Mg2CdSeS2 [#36], Cl_i by the study of a defect (r2SCAN+rVV10, against HSE06's band edges) => mid-gap defect formation energy in the most favourable chemical-potential limit 1.88 eV, interstitial formation energy at mid-gap (elemental reference) 0.18 eV
GaGe2Sb [#122], Pd_i by the study of a defect (r2SCAN+rVV10, against HSE06's band edges) => mid-gap defect formation energy in the most favourable chemical-potential limit 1.55 eV, interstitial formation energy at mid-gap (elemental reference) 0.58 eV
ZrSnO4 [#65], Ni_Sn by the study of a defect (r2SCAN, against HSE06's band edges) => mid-gap defect formation energy in the most favourable chemical-potential limit 1.94 eV
In2SbAs [#115], Cr_In by the study of a defect (r2SCAN+rVV10, against HSE06's band edges) => mid-gap defect formation energy in the most favourable chemical-potential limit 1.21 eV
monoclinic Y2MoO6, F_i by the study of a defect (r2SCAN, against HSE06's band edges) => mid-gap defect formation energy in the most favourable chemical-potential limit 1.47 eV, interstitial formation energy at mid-gap (elemental reference) -1.73 eV
CdAlAsSe [#160], As_Se by the study of a defect (r2SCAN+rVV10, against HSE06's band edges, with one trapped carrier's self-interaction removed) => mid-gap defect formation energy in the most favourable chemical-potential limit 0.53 eV
Y3Si6N11 [#100], Cl_i by the study of a defect (r2SCAN, against HSE06's band edges, with one trapped carrier's self-interaction removed) => mid-gap defect formation energy in the most favourable chemical-potential limit 2.98 eV, mid-gap formation enthalpy ΔHf of the Cl interstitial (Δμ_Cl = 0 relative to the element) 0.54 eV
MgZnSe2 [#115], Ag_Mg by the study of a defect (r2SCAN+rVV10, against HSE06's band edges, with one trapped carrier's self-interaction removed) => mid-gap defect formation energy in the most favourable chemical-potential limit 0.40 eV
Ga7AlP8 [#216], Fe_Al by the study of a defect (r2SCAN, against HSE06's band edges) => mid-gap defect formation energy in the most favourable chemical-potential limit 1.36 eV, E_form (lowest-energy defect site, midgap EF, growth conditions favouring the defect) 1.36 eV
zinc-blende CdTe [F-43m], interstitial H by the study of a defect (r2SCAN, against HSE06's band edges) => mid-gap defect formation energy in the most favourable chemical-potential limit 1.75 eV
hexagonal lanthanum(III) oxide, Ag_i by the study of a defect (r2SCAN, against HSE06's band edges) => mid-gap defect formation energy in the most favourable chemical-potential limit 3.31 eV, mid-gap formation enthalpy ΔHf of the Ag interstitial (Δμ_Ag = 0 relative to the element) 3.31 eV
strontium dialuminate [#15], K_Sr by the study of a defect (r2SCAN, against HSE06's band edges) => mid-gap defect formation energy in the most favourable chemical-potential limit 0.47 eV
MgSnAsP [#24], Bi_Sn by the study of a defect (r2SCAN+rVV10, against HSE06's band edges) => mid-gap defect formation energy in the most favourable chemical-potential limit 1.45 eV
2H-tungsten disulphide [#194], Nb_W by the study of a defect (r2SCAN+rVV10, against HSE06's band edges) => mid-gap defect formation energy in the most favourable chemical-potential limit -0.47 eV
Ga3AsTe2Se [#8], Bi_Te by the study of a defect (r2SCAN+rVV10, against HSE06's band edges) => mid-gap defect formation energy in the most favourable chemical-potential limit 1.46 eV
GeAs4Te7 [P-3m1], Sb on Te's site by the study of a defect (r2SCAN+rVV10, against HSE06's band edges) => mid-gap defect formation energy in the most favourable chemical-potential limit 0.43 eV
Zn3TeS2 [Cc], Al on Zn's site by the study of a defect (r2SCAN, against HSE06's band edges) => mid-gap defect formation energy in the most favourable chemical-potential limit 0.09 eV
ZnIn2GeN4 [#121], Cr_In by the study of a defect (r2SCAN, against HSE06's band edges) => mid-gap defect formation energy in the most favourable chemical-potential limit 0.02 eV
Y2Si2O7 [P21/m], interstitial H by the study of a defect (r2SCAN, against HSE06's band edges) => mid-gap defect formation energy in the most favourable chemical-potential limit 1.41 eV
InSiTe3 [#162], H_i by the study of a defect (r2SCAN+rVV10, against HSE06's band edges) => mid-gap defect formation energy in the most favourable chemical-potential limit 1.40 eV
titanium(IV) sulfide [#166], Al_i by the study of a defect (r2SCAN+rVV10, against HSE06's band edges) => mid-gap defect formation energy in the most favourable chemical-potential limit 0.77 eV, interstitial formation energy at mid-gap (elemental reference) -2.08 eV
beta-vanadia [#11], Ti_V by the study of a defect (r2SCAN+rVV10, against HSE06's band edges, with one trapped carrier's self-interaction removed) => mid-gap defect formation energy in the most favourable chemical-potential limit 1.41 eV
Al4C2SeS [#82], Bi_Se by the study of a defect (r2SCAN, against HSE06's band edges) => mid-gap defect formation energy in the most favourable chemical-potential limit 3.00 eV
cation-ordered orthorhombic zinc titanium nitride, Mg_Ti by the study of a defect (r2SCAN, against HSE06's band edges) => mid-gap defect formation energy in the most favourable chemical-potential limit 2.04 eV
Be2SnSiAs4 [I-4], Pd on Si's site by the study of a defect (r2SCAN, against HSE06's band edges) => mid-gap defect formation energy in the most favourable chemical-potential limit 1.92 eV, E_form (lowest-energy defect site, midgap EF, growth conditions favouring the defect) 1.92 eV
AgP15 [#2], Rh_P by the study of a defect (r2SCAN+rVV10, against HSE06's band edges) => mid-gap defect formation energy in the most favourable chemical-potential limit 3.11 eV
AgCuGa2O4 [#187], C_i by the study of a defect (r2SCAN, against HSE06's band edges) => mid-gap defect formation energy in the most favourable chemical-potential limit 5.77 eV, interstitial formation energy at mid-gap (elemental reference) 4.42 eV
LaBiO3 [R3c], interstitial H by the study of a defect (r2SCAN, against HSE06's band edges) => mid-gap defect formation energy in the most favourable chemical-potential limit 0.89 eV
tin(IV) sulfide [#227], Cr_Sn by the study of a defect (r2SCAN, against HSE06's band edges) => mid-gap defect formation energy in the most favourable chemical-potential limit 0.60 eV
orthorhombic zirconium(IV) nitride, O_i by the study of a defect (r2SCAN, against HSE06's band edges) => mid-gap defect formation energy in the most favourable chemical-potential limit 3.88 eV, interstitial formation energy at mid-gap (elemental reference) -0.24 eV
Bi3NbO7 [#20], Li_i by the study of a defect (r2SCAN, against HSE06's band edges, with one trapped carrier's self-interaction removed) => mid-gap defect formation energy in the most favourable chemical-potential limit 0.55 eV, interstitial formation energy at mid-gap (elemental reference) -1.94 eV
In3GaSb4 [I-42m], interstitial O by the study of a defect (r2SCAN+rVV10, against HSE06's band edges) => mid-gap defect formation energy in the most favourable chemical-potential limit 1.75 eV, interstitial formation energy at mid-gap (elemental reference) -1.55 eV